DFT results

solid C4N4S4Si (SMILES S=C=N[Si](N=C=S)(N=C=S)N=C=S), molecular crystal, space group I41/a, 8 formula units per primitive cell | rev-vdW-DF2 (remark: this method missed its lab check on differences between like compounds) | change in zero-point energy on sublimation -3.0 kJ/mol
solid C3H6AsN (SMILES C[As](C)C#N), molecular crystal, space group P-1, 2 formula units per primitive cell | rev-vdW-DF2 (remark: this method missed its lab check on differences between like compounds) | change in zero-point energy on sublimation -3.4 kJ/mol
sublimation In2(C7H17N2O)2(Me)4(s) → In2(C7H17N2O)2(Me)4(g) (C7H17N2O has SMILES CN(C)CC([O-])CN(C)C), molecular crystal, P-1, 1 formula unit per primitive cell, disordered crystal approximated by an ordered cell | rev-vdW-DF2 (remark: this method missed its lab check on differences between like compounds) | change in zero-point energy on sublimation -0.4 kJ/mol
solid Pd(C7H5O2)2 (C7H5O2 has SMILES O=c1cccccc1[O-]), molecular solid, P21/c, 4 f.u. per primitive cell | rev-vdW-DF2 (remark: this method missed its lab check on differences between like compounds) | change in zero-point energy on sublimation -3.4 kJ/mol
the sublimation 1/2 La2(OtBu)2(C5H5)4(s) → LaC14H19O(g), molecular crystal, space group P21/c, 2 formula units per primitive cell, hypothetical packing copied from the Er analogue | rev-vdW-DF2 (remark: this method missed its lab check on differences between like compounds) | change in zero-point energy on sublimation -5.3 kJ/mol
solid Gd(C5HMe4)3 (C5HMe4 has SMILES Cc1c(C)c(C)[cH-]c1C), molecular solid in R-3, primitive cell of 2 formula units, assumed to pack like the corresponding yttrium compound | rev-vdW-DF2 (remark: this method missed its lab check on differences between like compounds) | change in zero-point energy on sublimation -3.5 kJ/mol